Cu3Al(11-20) surface in P3m1, #156, 5.3 Å film | HSE06 (remark: doubtful: it includes the strain energy of another functional's geometry) | surface energy per unit area 1.38 J m-2
PdNi4 in C2/m | LDA | magnetic moment per atom 0.57 μ_B/atom
delafossite CuAlO2 in R-3m | r2SCAN+rVV10 | calculated largest Eg near the Fermi energy 2.255 eV | calculated electronic gap between occupied and empty levels 2.255 eV
Hf3CrCo8 in R3m, #160, neutral missing hafnium atom (VHf) (next to 12 Co, 3 Cr and 1 Hf), 36-atom cell | r²SCAN | density of states within about 0.4 eV of the Fermi energy 0.887 states/eV per atom | degree of spin polarisation around EF -41.14 % | total magnetization of the cell 41.61 μB | largest single-site spin moment (m_max) 3.327 μB
Mg7Sc in Fm-3m, #225, yttrium incorporated on the scandium sublattice (YSc), 1 in 8 | PBEsol | substitutional energy 0.02 eV
Ca2OsInO6 in P2_1/c, #14 | HSE06 (remark: not the ground state) | calculated largest Eg near the Fermi energy 2.085 eV | calculated electronic gap between occupied and empty levels 2.085 eV | largest single-site spin moment (m_max) 1.707 μB
Hg2ZnSTe2 in P3m1, (11-20) surface, 8.7 Å film | HSE06 | electron affinity 4.05 eV
Y3CuAl3Si2(10-10) surface in P-62m, #189, 17.8 Å film | PBEsol | surface energy per unit area 1.37 J m-2
Sr6Cu5AgZn6 in P-6, #174 | r²SCAN | density of states within about 0.4 eV of the Fermi energy 0.561 states/eV per atom
Co7B3 in P6_3mc, #186, iron incorporated on the cobalt sublattice (FeCo) (site 1 of 3), 1 in 28 | r²SCAN | a 6.965 Å | length of lattice vector c 4.287 Å | mean dopant–neighbour distance over the 3 closest atoms 2.046 Å | lattice volume change on a per-atom basis 0.142 %
Sc2AuAl3(10-10) surface in P6_3/mmc, #194, 4.6 Å film | HSE06 (remark: doubtful: it includes the strain energy of another functional's geometry) | surface energy per unit area 1.36 J m-2
HfPt2O6(10-10) surface in P-31m, #162, 13.5 Å film | r²SCAN | surface energy per unit area 2.71 J m-2